Calculated properties

beta-silicon nitride, missing N atom, defect charge 0, S = 1/2, N position (3 × Si, d_avg = 1.73 Å), ~Cs point symmetry by PBEsol on HSE06 geometries → spin population summed over all N atoms 0.32 electrons, spin population summed over all Si atoms 0.68 electrons
anatase TiO2 (I41/amd), N on O's site, charge +2, spin 1/2, about Cs symmetry by DD-PBE0 on HSE06 geometries (remark: this charge is never the stable one) → spin population summed over all N atoms 0.70 electrons, spin population summed over all O atoms 0.33 electrons, spin population summed over all Ti atoms -0.03 electrons
baddeleyite (zirconia), complex formed by a missing O atom and a N-on-O substitution, q = 0, S = 1/2, 4-fold and 3-fold coordinated O sites with mean Zr–O distances of 2.21 and 2.09 Å, approximate C1 symmetry by r2SCAN on HSE06 geometries → spin population summed over all N atoms 0.05 electrons, spin population summed over all O atoms 0.26 electrons, spin population summed over all Zr atoms 0.69 electrons
cubic Y2O3 (Ia-3), N on O's site, charge 0, spin 1/2, about C1 symmetry by DD-PBE0 on HSE06 geometries → spin population summed over all N atoms 0.87 electrons, spin population summed over all O atoms 0.10 electrons, spin population summed over all Y atoms 0.03 electrons
diamond cubic Si (Fd-3m), N on Si's site next to Pt on Si's site, charge 0, spin 1/2, about C1 symmetry by PBEsol on HSE06 geometries (remark: this charge is never the stable one) → spin population summed over all N atoms 0.02 electrons, spin population summed over all Pt atoms 0.19 electrons, spin population summed over all Si atoms 0.79 electrons
sinoite (disilicon dinitride oxide), complex formed by a missing Si atom and a missing N atom, q = 0, S = 1/2, approximately C1 symmetry by PBEsol on HSE06 geometries → spin population summed over all N atoms 0.85 electrons, spin population summed over all O atoms 0.13 electrons, spin population summed over all Si atoms 0.01 electrons
zircon-type ZrSiO4, N-on-O substitution, charge state 0, total spin 1/2, point group approx. Cs by DD-PBE0 on HSE06 geometries → spin population summed over all N atoms 0.87 electrons, spin population summed over all O atoms 0.13 electrons, spin population summed over all Si atoms 0.01 electrons, spin population summed over all Zr atoms -0.01 electrons
α-quartz SiO2 (P3221), N on O's site next to Sn on Si's site, charge 0, spin 1/2, about C1 symmetry by PBEsol on HSE06 geometries → spin population summed over all N atoms 0.86 electrons, spin population summed over all O atoms 0.13 electrons, spin population summed over all Si atoms 0.01 electrons, spin population summed over all Sn atoms 0.00 electrons
rutile tin dioxide (No. 136), N-on-O substitution, +1 charge state, spin-1, near-Cs symmetry by DD-PBE0 on HSE06 geometries (remark: this charge is never the stable one) → spin population summed over all N atoms 1.67 electrons, spin population summed over all O atoms 0.34 electrons, spin population summed over all Sn atoms -0.01 electrons
zincite (zinc oxide), complex formed by a missing Zn atom and a N-on-O substitution, charge state -2, total spin 1/2, point group approx. Cs by PBEsol on HSE06 geometries → spin population summed over all N atoms 0.82 electrons, spin population summed over all O atoms 0.10 electrons, spin population summed over all Zn atoms 0.08 electrons